Relaxed structures from a DFT study of Se on Si's site at the perfect screw dislocation in Si (Fd-3m)

They can include metastable forms and reference structures, such as a clean host or a free molecule. Learned potentials proposed many of the starting structures, and made any amorphous part.

The defect in the dipole's cell (SeSi575), relaxed in r2SCAN:
576
Lattice="20.3435 -18.8596 1.9249 19.8426 18.8596 -1.9245 0 0 15.3992" pbc="T T T"
Si 28.891 9.811 -0.95
Si 13.283 8.974 -0.704
Si 26.659 9.065 -0.733
Si 13.278 6.616 -0.635
Si 15.505 9.774 -0.557
Si 24.413 13.01 -0.573
Si 17.764 5.875 -0.464
Si 24.442 5.921 -0.529
Si 19.982 6.682 -0.451
Si 19.975 9.038 -0.494
Si 22.196 9.844 -0.534
Si 15.506 12.131 -0.524
Si 22.191 12.202 -0.483
Si 17.724 12.934 -0.445
Si 17.79 3.521 -0.324
Si 17.704 15.289 -0.313
Si 19.914 16.105 -0.289
Si 13.568 -0.454 0.046
Si 32.451 0.339 0.017
Si 15.732 0.361 -0.033
Si 39.054 0.385 0.009
Si 19.847 18.456 -0.042
Si 5.596 0.442 0.082
Si 24.651 -3.502 0.39
Si 13.503 -2.813 0.359
Si 5.486 2.787 0.359
Si 34.53 3.482 0.408
Si 26.87 -2.689 0.533
Si 28.801 0.543 0.487
Si 11.318 -3.704 0.644
Si 32.32 2.669 0.558
Si 7.717 3.511 0.606
Si 11.306 -6.023 0.721
Si 7.711 5.886 0.699
Si 29.152 -6.653 0.827
Si 30.011 6.67 0.859
Si 30.021 9.028 0.928
Si 9.055 -6.689 1.047
Si 9.926 6.655 1.043
Si 9.927 9.02 0.96
Si 31.368 -5.881 1.17
Si 31.35 -3.502 1.233
Si 27.759 6.01 1.183
Si 12.164 9.762 1.18
Si 25.546 9.85 1.238
Si 12.203 2.678 1.346
Si 27.745 3.693 1.26
Si 14.41 5.842 1.335
Si 25.545 12.214 1.301
Si 6.764 -2.665 1.38
Si 16.633 6.643 1.435
Si 23.323 6.706 1.404
Si 16.628 9 1.383
Si 23.319 9.064 1.373
Si 18.849 9.804 1.43
Si 14.387 12.91 1.391
Si 4.545 -3.487 1.502
Si 33.587 -2.787 1.532
Si 25.565 2.795 1.54
Si 14.425 3.485 1.486
Si 21.104 5.903 1.48
Si 18.842 12.159 1.473
Si 21.059 12.967 1.466
Si 10.284 -0.55 1.603
Si 18.914 2.734 1.634
Si 21.125 3.546 1.612
Si 21.032 15.321 1.606
Si 25.501 0.435 1.849
Si 16.779 -0.433 1.949
Si 23.336 -0.379 1.919
Si 33.569 -0.446 1.895
Si 2.195 0.416 1.908
Si 12.404 0.353 1.881
Si 18.985 0.384 1.896
Si 6.675 -0.34 2.029
Si 35.764 0.364 1.952
Si 19.154 -16.123 2.185
Si 21.366 -15.307 2.204
Si 21.28 -3.539 2.204
Si 16.831 -2.786 2.182
Si 23.489 -2.722 2.248
Si 21.347 -12.951 2.334
Si 19.09 -6.7 2.336
Si 21.308 -5.893 2.344
Si 14.619 -3.591 2.288
Si 35.669 2.709 2.277
Si 4.36 3.574 2.285
Si 16.886 -12.216 2.379
Si 23.566 -12.147 2.407
Si 16.878 -9.86 2.426
Si 23.566 -9.789 2.437
Si 19.099 -9.056 2.381
Si 14.632 -5.946 2.42
Si 14.666 -13.019 2.475
Si 25.793 -6.624 2.507
Si 10.154 -2.774 2.512
Si 12.413 -9.092 2.627
Si 25.786 -8.98 2.572
Si 12.417 -6.744 2.632
Si 28.043 -3.483 2.571
Si 31.15 3.497 2.582
Si 28.029 -5.853 2.691
Si 8.812 2.867 2.653
Si 31.15 5.858 2.713
Si 8.709 0.561 2.931
Si 28.741 0.599 2.94
Si 28.892 9.831 2.906
Si 7.935 -5.868 3.038
Si 11.059 5.849 3.036
Si 32.516 -6.747 3.088
Si 28.896 2.907 3.118
Si 13.285 8.984 3.148
Si 26.658 9.086 3.147
Si 7.947 -3.499 3.156
Si 30.254 -2.752 3.186
Si 11.06 3.483 3.179
Si 13.287 6.626 3.22
Si 26.652 6.734 3.159
Si 24.434 5.936 3.33
Si 15.508 9.774 3.293
Si 22.193 9.837 3.313
Si 15.507 12.13 3.324
Si 24.411 12.997 3.267
Si 34.717 -3.594 3.441
Si 17.757 5.867 3.384
Si 19.977 6.675 3.395
Si 19.972 9.032 3.354
Si 22.189 12.194 3.364
Si 17.724 12.935 3.407
Si 3.397 -2.719 3.485
Si 15.563 2.698 3.47
Si 17.779 3.511 3.522
Si 24.444 3.582 3.454
Si 17.701 15.291 3.538
Si 36.931 -2.787 3.554
Si 22.236 2.77 3.561
Si 19.911 16.105 3.567
Si 3.239 -0.379 3.825
Si 36.916 -0.435 3.814
Si 26.722 -0.33 3.761
Si 15.605 0.356 3.826
Si 22.272 0.419 3.822
Si 19.847 18.455 3.848
Si 13.38 -0.46 3.929
Si 20.089 -0.403 3.852
Si 5.405 0.436 3.901
Si 32.508 0.366 3.886
Si 39.109 0.384 3.856
Si 22.493 -16.094 4.103
Si 18.039 -15.341 4.148
Si 17.949 -3.571 4.123
Si 20.158 -2.755 4.098
Si 30.384 -0.541 4.136
Si 24.633 -3.488 4.234
Si 13.491 -2.804 4.207
Si 5.471 2.794 4.211
Si 18.012 -12.986 4.282
Si 24.687 -12.932 4.334
Si 20.231 -12.179 4.27
Si 20.222 -9.822 4.308
Si 22.444 -9.017 4.348
Si 15.755 -6.727 4.333
Si 22.437 -6.659 4.294
Si 17.973 -5.925 4.255
Si 26.849 -2.663 4.349
Si 34.526 3.491 4.26
Si 13.54 -12.239 4.443
Si 15.758 -9.083 4.367
Si 24.658 -5.85 4.387
Si 32.305 2.689 4.404
Si 26.91 -12.15 4.502
Si 13.539 -9.887 4.506
Si 26.911 -9.795 4.512
Si 11.259 -3.526 4.459
Si 7.656 3.684 4.493
Si 11.267 -5.901 4.557
Si 7.669 6.003 4.565
Si 29.149 -6.686 4.676
Si 30.014 6.662 4.7
Si 29.141 -9.044 4.755
Si 9.93 9.022 4.811
Si 30.019 9.022 4.773
Si 9.051 -6.667 4.906
Si 9.922 6.665 4.889
Si 31.403 -6.023 4.995
Si 31.418 -3.701 5.044
Si 27.787 5.923 5.042
Si 12.167 9.755 5.047
Si 27.786 3.565 5.126
Si 25.53 9.876 5.095
Si 6.774 -2.697 5.202
Si 12.213 2.649 5.225
Si 14.409 5.831 5.19
Si 16.629 8.996 5.234
Si 23.311 9.069 5.227
Si 25.531 12.228 5.16
Si 14.389 12.903 5.243
Si 4.553 -3.505 5.34
Si 14.433 3.469 5.344
Si 21.094 5.908 5.332
Si 16.633 6.637 5.287
Si 23.311 6.713 5.259
Si 18.851 9.802 5.28
Si 18.847 12.159 5.322
Si 21.067 12.969 5.315
Si 33.601 -2.814 5.371
Si 25.565 2.799 5.382
Si 8.69 0.532 5.452
Si 18.903 2.737 5.483
Si 21.113 3.553 5.463
Si 21.042 15.325 5.454
Si 33.663 -0.458 5.712
Si 6.571 -0.372 5.734
Si 18.962 0.385 5.728
Si 25.615 0.451 5.663
Si 16.774 -0.435 5.756
Si 23.413 -0.371 5.761
Si 2.205 0.413 5.817
Si 35.831 0.358 5.779
Si 12.301 0.323 5.876
Si 19.171 -16.125 6.034
Si 16.824 -2.785 6.024
Si 21.381 -15.314 6.053
Si 14.614 -3.595 6.135
Si 21.281 -3.533 6.057
Si 23.492 -2.715 6.101
Si 35.679 2.699 6.115
Si 4.358 3.573 6.143
Si 21.356 -12.958 6.183
Si 16.885 -12.211 6.231
Si 19.1 -9.052 6.234
Si 19.091 -6.696 6.19
Si 21.31 -5.889 6.196
Si 14.664 -13.012 6.331
Si 23.574 -12.155 6.257
Si 16.878 -9.855 6.279
Si 23.565 -9.8 6.286
Si 25.783 -6.657 6.347
Si 14.632 -5.949 6.262
Si 12.407 -9.087 6.45
Si 25.792 -9.019 6.415
Si 12.409 -6.731 6.435
Si 28 -3.512 6.379
Si 8.821 2.755 6.36
Si 31.124 3.486 6.439
Si 28.009 -5.877 6.529
Si 10.165 -2.883 6.506
Si 30.374 -0.595 6.632
Si 31.135 5.854 6.562
Si 10.267 -0.577 6.782
Si 28.889 9.817 6.753
Si 7.918 -5.862 6.899
Si 30.251 -2.902 6.877
Si 11.042 5.847 6.881
Si 32.52 -6.759 6.966
Si 7.917 -3.497 7.036
Si 28.899 2.792 7.038
Si 11.029 3.478 7.003
Si 26.646 6.735 6.975
Si 13.285 8.967 7.004
Si 26.654 9.081 6.978
Si 13.279 6.611 7.07
Si 15.506 9.768 7.144
Si 24.414 13.009 7.132
Si 17.763 5.875 7.239
Si 24.432 5.934 7.174
Si 19.974 9.038 7.209
Si 22.196 9.844 7.169
Si 15.507 12.125 7.175
Si 22.191 12.202 7.22
Si 34.722 -3.602 7.288
Si 3.417 -2.722 7.329
Si 15.58 2.705 7.332
Si 24.442 3.581 7.3
Si 19.982 6.682 7.252
Si 17.725 12.93 7.255
Si 36.927 -2.79 7.409
Si 22.232 2.77 7.405
Si 17.79 3.521 7.381
Si 17.704 15.285 7.387
Si 19.914 16.103 7.411
Si 32.388 0.314 7.581
Si 22.264 0.417 7.641
Si 13.57 -0.453 7.749
Si 3.377 -0.378 7.689
Si 20.065 -0.403 7.689
Si 26.618 -0.375 7.669
Si 36.868 -0.442 7.692
Si 15.734 0.363 7.672
Si 39.059 0.383 7.72
Si 19.847 18.454 7.665
Si 5.6 0.441 7.785
Si 28.737 0.551 7.829
Si 20.151 -2.754 7.947
Si 22.49 -16.093 7.968
Si 18.044 -15.34 7.991
Si 17.94 -3.566 7.972
Si 18.014 -12.986 8.129
Si 20.232 -12.181 8.115
Si 22.434 -6.666 8.144
Si 17.965 -5.922 8.106
Si 24.628 -3.509 8.079
Si 13.504 -2.812 8.06
Si 5.487 2.786 8.061
Si 34.523 3.466 8.094
Si 24.689 -12.932 8.195
Si 20.223 -9.826 8.156
Si 15.752 -9.083 8.219
Si 22.443 -9.022 8.196
Si 15.746 -6.726 8.185
Si 24.656 -5.867 8.231
Si 26.846 -2.697 8.199
Si 32.304 2.642 8.214
Si 13.525 -12.23 8.294
Si 11.319 -3.702 8.346
Si 7.718 3.51 8.307
Si 26.904 -12.132 8.402
Si 13.524 -9.866 8.354
Si 26.907 -9.783 8.39
Si 11.307 -6.021 8.422
Si 7.711 5.885 8.401
Si 29.144 -6.681 8.52
Si 29.143 -9.042 8.607
Si 30.014 6.667 8.555
Si 30.021 9.027 8.628
Si 9.055 -6.684 8.749
Si 9.926 6.654 8.745
Si 9.926 9.019 8.664
Si 31.378 -5.966 8.843
Si 31.396 -3.613 8.853
Si 27.756 3.671 8.948
Si 27.765 5.996 8.879
Si 12.161 9.764 8.887
Si 12.203 2.679 9.048
Si 14.409 5.845 9.042
Si 25.546 9.85 8.951
Si 25.546 12.215 9.008
Si 6.764 -2.665 9.082
Si 16.632 6.645 9.138
Si 23.323 6.709 9.113
Si 16.627 9.001 9.087
Si 23.318 9.065 9.079
Si 18.848 9.805 9.132
Si 14.386 12.907 9.089
Si 4.546 -3.488 9.205
Si 33.593 -2.825 9.213
Si 25.563 2.8 9.226
Si 14.424 3.487 9.19
Si 21.104 5.904 9.186
Si 18.84 12.16 9.175
Si 21.058 12.967 9.167
Si 10.285 -0.55 9.304
Si 18.915 2.735 9.34
Si 21.127 3.547 9.32
Si 21.03 15.321 9.308
Si 33.464 -0.483 9.52
Si 25.49 0.441 9.525
Si 23.327 -0.383 9.615
Si 35.692 0.346 9.625
Si 2.195 0.416 9.612
Si 12.404 0.354 9.582
Si 18.983 0.385 9.611
Si 16.778 -0.433 9.658
Si 6.678 -0.34 9.732
Si 19.155 -16.125 9.889
Si 21.367 -15.308 9.907
Si 21.277 -3.542 9.904
Si 16.831 -2.786 9.886
Si 23.488 -2.725 9.946
Si 21.346 -12.952 10.036
Si 19.088 -6.703 10.037
Si 21.307 -5.896 10.045
Si 14.619 -3.591 9.991
Si 35.644 2.69 9.972
Si 4.361 3.576 9.986
Si 16.88 -12.224 10.077
Si 23.565 -12.149 10.108
Si 16.874 -9.865 10.126
Si 23.565 -9.791 10.138
Si 19.096 -9.06 10.081
Si 14.631 -5.946 10.122
Si 14.655 -13.03 10.169
Si 25.788 -6.629 10.201
Si 28.011 -3.497 10.236
Si 10.155 -2.774 10.213
Si 12.413 -9.094 10.328
Si 25.786 -8.985 10.27
Si 12.417 -6.745 10.333
Si 28.721 0.564 10.273
Si 31.158 3.475 10.256
Si 28.029 -5.868 10.384
Si 8.813 2.868 10.354
Si 31.148 5.841 10.406
Si 8.711 0.562 10.633
Si 28.895 9.823 10.609
Si 7.936 -5.867 10.741
Si 11.058 5.852 10.739
Si 32.511 -6.743 10.802
Si 30.272 -2.926 10.757
Si 28.923 2.832 10.783
Si 7.947 -3.498 10.858
Si 11.06 3.485 10.881
Si 13.283 6.636 10.926
Si 26.669 6.703 10.869
Si 13.278 8.999 10.86
Si 26.666 9.064 10.851
Si 24.443 5.928 11.033
Si 15.505 9.781 10.996
Si 22.192 9.838 11.017
Si 15.5 12.137 11.029
Si 24.409 13 10.969
Si 34.715 -3.599 11.142
Si 17.756 5.868 11.086
Si 19.976 6.676 11.099
Si 19.971 9.033 11.056
Si 22.188 12.195 11.066
Si 17.719 12.939 11.107
Si 3.395 -2.718 11.186
Si 15.563 2.697 11.172
Si 17.78 3.512 11.225
Si 24.463 3.573 11.16
Si 17.694 15.295 11.241
Si 36.925 -2.788 11.25
Si 22.251 2.765 11.264
Si 19.905 16.107 11.265
Si 26.774 -0.349 11.381
Si 3.242 -0.378 11.525
Si 36.863 -0.437 11.5
Si 15.603 0.355 11.53
Si 22.302 0.415 11.537
Si 39.073 0.382 11.545
Si 19.832 18.457 11.535
Se 30.299 -0.634 11.558
Si 13.378 -0.461 11.631
Si 20.108 -0.404 11.56
Si 5.407 0.437 11.601
Si 32.51 0.354 11.575
Si 22.494 -16.094 11.805
Si 18.022 -15.353 11.846
Si 17.953 -3.572 11.825
Si 20.164 -2.756 11.802
Si 24.645 -3.486 11.928
Si 13.49 -2.805 11.909
Si 5.473 2.796 11.911
Si 18.002 -12.995 11.982
Si 24.688 -12.929 12.035
Si 20.224 -12.183 11.97
Si 20.22 -9.825 12.009
Si 22.444 -9.018 12.048
Si 15.755 -6.731 12.034
Si 22.441 -6.658 11.994
Si 17.973 -5.928 11.956
Si 26.87 -2.666 12.046
Si 34.494 3.456 11.959
Si 13.536 -12.25 12.141
Si 15.755 -9.089 12.067
Si 24.666 -5.849 12.086
Si 32.245 2.669 12.12
Si 26.911 -12.146 12.203
Si 13.537 -9.895 12.206
Si 26.913 -9.789 12.214
Si 11.258 -3.529 12.16
Si 7.658 3.688 12.193
Si 11.266 -5.904 12.258
Si 7.671 6.008 12.266
Si 29.148 -6.672 12.381
Si 30.023 6.639 12.405
Si 29.142 -9.034 12.457
Si 9.929 9.034 12.514
Si 30.02 9.005 12.472
Si 9.052 -6.672 12.607
Si 9.922 6.674 12.589
Si 31.39 -5.978 12.697
Si 27.814 5.854 12.741
Si 31.401 -3.641 12.765
Si 12.156 9.793 12.752
Si 25.533 9.869 12.791
Si 6.773 -2.696 12.902
Si 12.213 2.648 12.925
Si 27.836 3.467 12.855
Si 14.408 5.832 12.888
Si 16.628 8.999 12.934
Si 23.315 9.064 12.926
Si 25.532 12.223 12.857
Si 14.384 12.918 12.949
Si 4.552 -3.503 13.041
Si 14.432 3.469 13.043
Si 21.099 5.905 13.031
Si 16.631 6.64 12.987
Si 23.317 6.707 12.959
Si 18.85 9.805 12.98
Si 18.845 12.163 13.021
Si 21.065 12.972 13.014
Si 33.601 -2.812 13.072
Si 25.593 2.779 13.085
Si 8.69 0.533 13.153
Si 18.909 2.735 13.182
Si 21.121 3.55 13.163
Si 21.04 15.328 13.152
Si 6.572 -0.371 13.434
Si 18.97 0.383 13.429
Si 25.734 0.44 13.367
Si 33.597 -0.472 13.464
Si 16.78 -0.437 13.455
Si 23.493 -0.374 13.459
Si 2.196 0.415 13.509
Si 35.785 0.351 13.47
Si 12.298 0.323 13.576
Si 19.16 -16.127 13.732
Si 16.825 -2.788 13.724
Si 21.374 -15.315 13.751
Si 14.615 -3.597 13.834
Si 21.296 -3.531 13.757
Si 23.516 -2.717 13.806
Si 35.66 2.693 13.818
Si 4.357 3.576 13.841
Si 21.354 -12.958 13.882
Si 16.871 -12.227 13.931
Si 19.095 -9.057 13.934
Si 19.093 -6.699 13.89
Si 21.314 -5.889 13.897
Si 14.645 -13.036 14.033
Si 23.574 -12.151 13.957
Si 16.872 -9.866 13.978
Si 23.57 -9.793 13.987
Si 14.631 -5.952 13.962
Si 12.406 -9.095 14.15
Si 25.798 -9.004 14.116
Si 12.408 -6.737 14.135
Si 25.798 -6.638 14.051
Si 28.033 -3.461 14.097
Si 8.821 2.756 14.06
Si 28.024 -5.837 14.233
Si 10.163 -2.884 14.205
Si 31.111 3.459 14.175
Si 31.134 5.832 14.275
Si 10.265 -0.578 14.481
Si 7.918 -5.864 14.597
Si 30.268 -2.77 14.607
Si 30.435 -0.435 14.639
Si 11.042 5.849 14.579
Si 32.5 -6.706 14.686
Si 7.916 -3.498 14.735
Si 11.029 3.48 14.701
Si 26.659 6.714 14.66
Si 28.92 2.713 14.827
Si 34.71 -3.588 15.005
Si 3.414 -2.719 15.026
Si 15.581 2.703 15.027
Si 24.457 3.566 15.002
Si 36.921 -2.783 15.112
Si 22.243 2.764 15.102
Si 22.299 0.411 15.329
Si 3.371 -0.376 15.382
Si 20.088 -0.404 15.379
Si 26.708 -0.363 15.434
Si 36.862 -0.434 15.383
Si 20.158 -2.755 15.644
Si 22.488 -16.091 15.664
Si 18.031 -15.346 15.689
Si 17.945 -3.566 15.669
Si 18.009 -12.991 15.828
Si 20.228 -12.183 15.813
Si 22.44 -6.663 15.844
Si 17.966 -5.923 15.804
Si 24.691 -12.927 15.893
Si 20.223 -9.827 15.855
Si 15.75 -9.087 15.918
Si 22.444 -9.02 15.895
Si 15.746 -6.728 15.883
Si 24.662 -5.86 15.935
Si 13.521 -12.24 15.999
Si 26.906 -12.124 16.101
Si 13.522 -9.873 16.054
Si 26.912 -9.772 16.09
Si 29.146 -9.021 16.308
